DFT results

Q: What does DFT-PBEsol give for GaAl3As4 (P-3m1)?
A: The DOS near E_F (about ±0.2 eV) is 0.300 states/eV per atom.

Task: estimate the WC result for WN (P63mc).
Answer: DOS near E_F (about ±0.2 eV) 0.676 states/eV per atom and Fermi-surface average of v_F 3.955 10⁵ m/s

Task: estimate the MS2 result for La3Tl (Pm-3m) (+1.2% biaxial strain in the (001) plane).
Answer: DOS near E_F (about ±0.2 eV) 1.362 states/eV per atom and Fermi-surface average of v_F 2.790 10⁵ m/s

Q: What does optB88-vdW give for ZnGeSi2N4 (I-4) (-1% uniaxial strain along [001]) (remark: doubtful)?
A: The DOS near E_F (about ±0.2 eV) is 0.060 states/eV per atom.